DFT results

compound; symmetry; case; method; remark; result
4H-SiC; -; nearest-neighbor N(i)–As(Si) pair, 4H polytype, charge +1, spin 1/2, on the quasi-cubic site of Si, about C1 symmetry, nucleus: C with 3 Si at 1.87 to 1.92 Å and 1 As at 1.89 Å, 2.84 Å from the atom with the most spin; PBEsol on HSE06 geometries; -; "isotropic HFCC for ¹³C 12.8 MHz; ¹³C anisotropic hyperfine parameter b (A∥ = a + 2b) 3.08 MHz; net spin within the atom's Voronoi cell 0.028 electrons"
cubic diamond (C); -; nearest-neighbor V(C)–As(C) pair, charge 0, spin 1/2, about C2h symmetry, nucleus: C with 3 C at 1.51 to 1.54 Å and 1 As at 2.01 Å, with the most spin, mean of 4 alike; r²SCAN on HSE06 geometries; in a test radical the isotropic part was over 25% off the all-electron value; "isotropic HFCC for ¹³C 59.6 MHz; ¹³C anisotropic hyperfine parameter b (A∥ = a + 2b) 18.0 MHz"
ferroelectric orthorhombic HfO2; -; C(O) center, charge -1, spin 1/2, on the O site with 4 Hf at a mean 2.18 Å, about C1 symmetry, nucleus: C with 4 Hf at 2.13 to 2.21 Å, part of the defect and with the most spin; DD-PBE0 on HSE06 geometries; the electron may be partly the host's own; "isotropic HFCC for ¹³C 28.9 MHz; ¹³C anisotropic hyperfine parameter b (A∥ = a + 2b) 58.8 MHz; net spin within the atom's Voronoi cell 0.668 electrons"
alpha-quartz SiO2; -; nearest-neighbor C(O)–C(O) pair, charge -1, spin 1/2, about C1 symmetry, nucleus: C with 1 C at 1.48 Å and 2 Si at 1.80 to 1.82 Å, part of the defect, 1.48 Å from the atom with the most spin; PBEsol on HSE06 geometries; -; "isotropic HFCC for ¹³C 13.9 MHz; ¹³C anisotropic hyperfine parameter b (A∥ = a + 2b) 30.6 MHz; net spin within the atom's Voronoi cell 0.350 electrons"
Si; -; nearest-neighbor H(i)–C(i) pair, charge 0, spin 1/2, about C1 symmetry, nucleus: C with 1 H at 1.10 Å and 3 Si at 1.84 to 1.91 Å, part of the defect, 1.84 Å from the atom with the most spin; HSE; rough, as it's sensitive to the k-mesh; "isotropic HFCC for ¹³C 6.02 MHz; ¹³C anisotropic hyperfine parameter b (A∥ = a + 2b) 2.24 MHz"
sapphire (Al2O3); -; nearest-neighbor V(Al)–C(Al) pair, charge -1, spin 1/2, about C1 symmetry, nucleus: C with 3 O at 1.28 to 1.29 Å, part of the defect, 2.88 Å from the atom with the most spin; r²SCAN on HSE06 geometries; in a test radical the isotropic part was over 25% off the all-electron value; "isotropic HFCC for ¹³C -0.05 MHz; ¹³C anisotropic hyperfine parameter b (A∥ = a + 2b) 0.57 MHz"
β-Si3N4; -; nearest-neighbor V(N)–C(N) pair, charge +1, spin 1/2, on the N site with 3 Si at a mean 1.74 Å and the N site with 3 Si at a mean 1.74 Å, about C1 symmetry, nucleus: C with 3 Si at 1.82 to 1.85 Å, part of the defect and with the most spin; r²SCAN on HSE06 geometries; "this charge is never the stable one; in a test radical the isotropic part was over 25% off the all-electron value"; "isotropic HFCC for ¹³C 117 MHz; ¹³C anisotropic hyperfine parameter b (A∥ = a + 2b) 67.2 MHz"
wurtzite AlN; P63mc; C on N's site next to a vacancy of Al, charge -1, spin 1/2, about Cs symmetry, nucleus: C with 3 Al at 1.93 to 1.94 Å, part of the defect, 3.4 Å from the atom with the most spin; r²SCAN on HSE06 geometries; "this charge is never the stable one; in a test radical the isotropic part was over 25% off the all-electron value"; "isotropic HFCC for ¹³C -0.26 MHz; ¹³C anisotropic hyperfine parameter b (A∥ = a + 2b) -2.75 MHz"
β-Ga2O3; C2/m, #12; C(O) center, charge +3, spin 1/2, on the O site with 3 Ga at a mean 1.91 Å, about C1 symmetry, nucleus: C with 2 O at 1.37 to 1.40 Å and 1 Ga at 2.01 Å, part of the defect and with the most spin; r²SCAN on HSE06 geometries; "this charge is never the stable one; in a test radical the isotropic part was over 25% off the all-electron value"; "isotropic HFCC for ¹³C 187 MHz; ¹³C anisotropic hyperfine parameter b (A∥ = a + 2b) 72.5 MHz"